According to DFT (PBEsol), neutral Ca on the Y site in SrCa2YPt (P4/mmm) (pure-element reservoirs, 30-atom supercell) (remark: doubtful: it relaxed to a cell whose proportions differ from the given one's by over 8%) has a formation energy of 0.0 eV.
According to mBEEF, Cr23C6 (Fm-3m) has a heat of formation of 0.2 eV atom⁻¹. Experimentally, it has a formation enthalpy of -327 kJ/mol (298 K).
According to DFT (r2SCAN), Cr substituting for Nb in KNbO3 (P4mm) (16.7% Cr) has a ⟨d⟩ from the doped site to its 6 NNs of 1.958 Å.
According to PET-OMat-S (machine-learned potential), neutral As on the Al site in Ga3AlAs4 (Pmm2) (pure-element reservoirs, 32-atom supercell) has a formation energy of 2.2 eV.
At the TM level, the (10-11) surface of Pd2Ni2Zn3 (R-3m) (3.5 Å film) shows a calculated E_gap of 0.0 eV.
At the HSEsol level, a free-standing 2D crystal of W2S3Se (P21/m) (2-layer-thick film) shows a calculated smallest direct gap of 2.206 eV.
According to DFT (r2SCAN), the neutral Sc self-interstitial in Sc3As2Te (I4/mmm) (30-atom simulation cell) has a maximum displacement of a host atom from its unrelaxed position of 0.460 Å.
At the SCAN+rVV10 level, the Ag2CdSiS4 (100) surface (I-42m) (8.3 Å thin film) (remark: doubtful: it includes the strain energy of another functional's geometry) shows a surface energy of 0.9 J m⁻².
According to rev-vdW-DF2, an I-on-Se substitution (site 3 of 3) in NbMo3S2Se6 (P-6m2) (1 out of 18) (remark: doubtful: it includes the strain energy of another functional's geometry) has a ΔE_sub of 1.5 eV.
At the DFT (PBEsol) level, Ti12Al3CdP2 (P-6) shows a heat of formation of -0.5 eV atom⁻¹.
At the DFT (PBEsol) level, InGa2BAs4 (R3m) shows a calculated E_gap of 0.0 eV.
According to HSE06+D3(BJ), a neutral vacancy on the S sublattice (next to 2 Nb and 1 V) in NbWV2S8 (Pmm2) (pure-element reservoirs, 24-atom supercell) (remark: doubtful: it includes the strain energy of another functional's geometry) has a formation energy of 3.2 eV.
At the DFT (r2SCAN) level, a Pt-on-Pd substitution in Y3PdAg2 (P-3m1) (1 out of 6) shows an electronic DOS in a window of about ±0.4 eV centered on the Fermi energy of 0.639 states/eV per atom.
At the DFT (r2SCAN) level, Co4BC (Fdd2) shows an average volume per atom of 9 A^3/atom.
At the DFT (PBEsol) level, VMo (Pmmn) shows an electronic DOS in a window of about ±0.2 eV centered on the Fermi energy of 0.802 states/eV per atom.
At the HISS level, a free-standing 2D crystal of PbSnSe2 (R3m) (3-layer-thick film) (remark: doubtful) shows an electron work function of 5.8 eV.
At the DFT (PBEsol) level, Zn substituting for Co in Ba2CoAgN (P4/mmm) (1 in 6) (remark: doubtful: the cells may differ in a second way, such as a distortion that only some of them made, so their differences needn't come from the stated change) shows a ΔE_sub of 1.0 eV.
At the r2SCAN+rVV10 level, a free-standing 2D crystal of PtNb2Te6 (C2/m) (2-layer-thick film) shows an electron work function of 4.8 eV.
At the DFT-LDA level, RhClI2 (C2/m) shows a calculated smallest direct gap of 0.945 eV.
At the DFT (r2SCAN) level, Cl substituting for S in a sheet of Ta2S (1 in 8) shows a ΔE_sub of 0.7 eV.
At the r2SCAN-L level, a neutral vacancy on the Hf sublattice in HfTiGe (P4/nmm) (pure-element reservoirs, 24-atom supercell) (remark: doubtful: it includes the strain energy of another functional's geometry) shows a formation energy of 3.6 eV.
According to HSE06+BSE, a free-standing 2D crystal of Mo2S3Se (Pmc21) (1L) has a binding energy E_bind of the lowest momentum-direct exciton of 0.526 eV and a spectral position of the lowest-energy bright exciton of 1.710 eV.
According to DFT (PBEsol), Si4PN3 (C2/m) has a threshold energy for strong absorption (10 per micrometer) of 1.671 eV, a reflectance at 589 nm of 29.52 %, a refractive index n (λ = 589 nm) of 3.112, an extinction coefficient at 589 nm of 0.869, a refractive index n (λ = 193 nm) of 2.517 and an extinction coefficient at 193 nm of 1.777.
According to r2SCAN+rVV10, a neutral vacancy on the In sublattice in Cu2InAlO4 (C2/m) (pure-element reservoirs, 32-atom supercell) (remark: doubtful: it includes the strain energy of another functional's geometry) has a formation energy of 5.3 eV.
At the TPSSh level, an Al-on-Ga substitution in InGaSe3 (C2/m) (1 out of 6) shows a calculated maximum gap around the Fermi energy of 1.376 eV and a calculated E_gap (HOMO-LUMO) of 1.376 eV.
At the PBEsol+D3(BJ) level, the Ga3Bi (10-10) surface (P63/mmc) (11.4 Å thin film) (remark: doubtful: it includes the strain energy of another functional's geometry) shows a surface energy of 0.8 J m⁻².
According to DFT (PBEsol), a Fe-on-vanadium substitution in Sr3HfV2O9 (P-3m1) (1 out of 4) has an electronic DOS in a window of about ±0.4 eV centered on the Fermi energy of 0.205 states/eV per atom, a spin polarisation in the vicinity of the Fermi level of 1.24 %, a net spin magnetization integrated over the cell of 5.956 μB and a maximum site-projected spin moment of 3.669 μB.
At the hybrid DFT (HSE06) level, the LaAg3In2 (10-10) surface (P63/mmc) (8.3 Å thin film) (remark: doubtful: it includes the strain energy of another functional's geometry) shows a surface energy of 0.8 J m⁻².
According to hybrid DFT (HSE06), Mn5Te6 (R-3) (remark: doubtful: it relaxed to a cell whose proportions differ from the given one's by over 8%) has an average volume per atom of 27 A^3/atom.
At the N12-SX level, the Cd3ZnS2Te2 (11-20) surface (P3m1) (6.4 Å thin film) shows a calculated E_gap of 2.7 eV.
According to PET-OMAD-S (machine-learned potential), an Y-on-Sc substitution (next to 2 Cu and 10 Si) in Sc2CuSi3 (Fmmm) (1 out of 12) has a ΔE_sub of -0.3 eV.
At the DFT (PBEsol) level, the (001) surface of MoCoGe (Pnma) (6.9 Å film) shows a surface energy of 2.6 J m⁻².